First-principles data

According to rVV10, monoclinic titanium zirconium molybdenum selenide (Ti$_{2}$ZrMoSe$_{8}$) [C2/m, #12] has a volume per atom of 23.1 Å³ per atom.
At the PET-MAD-S 1.6 (machine-learned potential) level, tetragonal intermetallic V$_{8}$Mo [I4/mmm, #139] shows a volume per atom of 13.8 Å³ per atom.
At the MACE-MPA-0 (machine-learned potential) level, monoclinic ordered Hf$_{0.5}$Zr$_{1.5}$TaWSi$_{2}$ [Pm, #6] shows a volume per atom of 17.3 Å³ per atom.
According to SevenNet-l3i5 (machine-learned potential), monoclinic CaBiSbO$_{4}$ [C2/m, #12] has a volume per atom of 17.4 Å³ per atom.
At the r2SCAN+SOC level, orthorhombic intermetallic ZrAgAl [Cmcm, #63] shows a volume per atom of 18.4 Å³ per atom.
At the HSE06 level, orthorhombic rubidium mercury indium telluride (RbHg$_{2}$InTe$_{4}$) [I222, #23] shows a volume per atom of 40.7 Å³ per atom.
At the r²SCAN level, orthorhombic Hf$_{2}$TaZr$_{3}$GaBi$_{2}$ [Amm2, #38] shows a volume per atom of 21.8 Å³ per atom.
According to MACE-MPA-0 (machine-learned potential), cubic intermetallic Fe$_{12}$Pd$_{3}$Pt [Im$\bar{3}$m, #229] has a volume per atom of 13.0 Å³ per atom.
According to PET-OMAD-S (machine-learned potential), tetragonal intermetallic WAl$_{3}$ [I4/mmm, #139] has a volume per atom of 14.9 Å³ per atom.
At the HSE06 level, Li2Ga2SeTe3 [C2] shows a volume per atom of 28.2 Å³ per atom.
According to rev-vdW-DF2, monoclinic VSeSH [Pm, #6] has a volume per atom of 14.1 Å³ per atom.
According to MACE-MPA-0 (machine-learned potential), Zr4V3Fe3W2 [R-3m] has a volume per atom of 16.4 Å³ per atom.
According to HSE06, monoclinic Mg$_{2}$Cd$_{4}$S$_{4}$TeSe [Cm, #8] has a volume per atom of 26.6 Å³ per atom.
At the r²SCAN level, tetragonal intermetallic PtCu$_{2}$ [I4$_{1}$/amd, #141] shows a volume per atom of 12.8 Å³ per atom.
According to MACE-MPA-0 (machine-learned potential), trigonal ordered Mg$_{0.25}$Cd$_{0.75}$Se$_{0.75}$Te$_{0.25}$ [P3m1, #156] has a volume per atom of 31.2 Å³ per atom.
At the rev-vdW-DF2 level, monoclinic lead selenide (Pb$_{2}$Se$_{3}$) [C2/m, #12] shows a volume per atom of 30.0 Å³ per atom.
At the r²SCAN level, La8AsP3Se4 [C2] shows a volume per atom of 28.4 Å³ per atom.
According to r²SCAN, monoclinic barium iridium oxide (Ba$_{3}$IrO$_{6}$) [C2/m, #12] has a volume per atom of 16.9 Å³ per atom.
At the r²SCAN level, monoclinic intermetallic CuPdCo$_{8}$Ni [Cm, #8] shows a volume per atom of 11.3 Å³ per atom.
According to PBEsol, tetragonal barium iridium gold germanide (Ba$_{2}$IrAuGe) [P4/nmm, #129] has a volume per atom of 30.0 Å³ per atom.
At the r2SCAN+D3(BJ) level, TiNi2Te3 [P21/m] shows a volume per atom of 22.2 Å³ per atom.
According to PET-OMAD-S (machine-learned potential), tetragonal tantalum niobium silicide (Ta$_{2}$NbSi$_{2}$) [P4/mbm, #127] has a volume per atom of 15.5 Å³ per atom.
At the PBEsol level, CaZnTeO5 [C2/c] shows a volume per atom of 13.0 Å³ per atom.
At the r2SCAN+D3(BJ) level, monoclinic Ga$_{6}$Se$_{5}$S [Cm, #8] shows a volume per atom of 24.1 Å³ per atom.